compound & symmetry & case & functional & remark & result \\
\hline
potassium nitrate phase IV & Pnma & - & r2SCAN & - & average self-force constant of K 37 N/m; average self-force constant of N 944 N/m; average self-force constant of O 372 N/m \\
rhombohedral BaMg(SeO$_4$)$_2$ & R$\bar{3}$ & n-type carriers & HSE06 + SOC & - & maximum PF/τ at room temperature 3.0 ×10¹⁰ W/(m K² s); maximum PF/τ at 600 K 8.1 ×10¹⁰ W/(m K² s); maximum PF/τ at 900 K 14 ×10¹⁰ W/(m K² s) \\
orthorhombic CsSr$_2$Cl$_5$ & Immm & at 300 kelvin & r²SCAN+rVV10 & - & lattice thermal conductivity along the a axis 1.0 W m⁻¹ K⁻¹; lattice thermal conductivity along the b axis 1.2 W m⁻¹ K⁻¹; lattice thermal conductivity κ$_l$ in the c direction 0.88 W m⁻¹ K⁻¹ \\
rhombohedral ordered CdTe$_{0.75}$Se$_{0.25}$ & R3m & - & r²SCAN+rVV10 & - & vibrational contribution to the free energy at 50 K 17 meV per atom; vibrational contribution to the free energy at 100 K 9 meV per atom; vibrational contribution to the free energy at 200 K -23 meV per atom; vibrational contribution to the free energy at 298 K -66 meV per atom; vibrational contribution to the free energy at 600 K -244 meV per atom; vibrational contribution to the free energy at 1000 K -539 meV per atom \\
tetragonal AgInGeSe$_4$ & I$\bar{4}$ & p-type conduction & HSE06 + SOC & - & thermopower S with 1e+18 carriers/cm³ at 900 K 730 μV K⁻¹; thermopower S with 1e+19 carriers/cm³ at 900 K 532 μV K⁻¹; thermopower S with 1e+20 carriers/cm³ at 900 K 337 μV K⁻¹; thermopower S with 1e+21 carriers/cm³ at 900 K 160 μV K⁻¹ \\
orthorhombic Li$_2$CdSiO$_4$ & Pmn2$_1$ & - & r2SCAN & - & average phonon frequency of the Li atoms 432 cm^-1; average phonon frequency of the Cd atoms 124 cm^-1; average phonon frequency of the Si atoms 577 cm^-1; average phonon frequency of the O atoms 480 cm^-1 \\
B2 ScMg & Pm$\bar{3}$m & - & r2SCAN & without LO-TO splitting & maximum zone-center phonon frequency (no LO-TO splitting) 268 cm^-1 \\
GeSbTe3 & R-3 & - & HSE06 + SOC & - & intrinsic conductivity normalised by the relaxation time τ at room temperature 0.0014 ×10¹⁸ per Ω m s; intrinsic conductivity normalised by the relaxation time τ at 600 K 0.12 ×10¹⁸ per Ω m s; intrinsic conductivity normalised by the relaxation time τ at 900 K 0.64 ×10¹⁸ per Ω m s \\